Computed values

With DLPNO-CCSD(T)/CBS//B3LYP-D4 plus ωB97M-V/SMD solvation, we obtain for neutral In–P bond hydrolysis in In(OH)2(H2O)–PH2 (InP cluster model) in water (hydrolysis in pure water, 3 additional explicit water molecules) (remark: this method missed its lab check; no saddle was found, so a constrained structure stands in for it; includes the metal's uptake of water; the metal may hold too few waters) a free energy of the second transition state (In–P bond breaking) relative to the isolated reactants at 25 °C of 99.9 kJ mol⁻¹.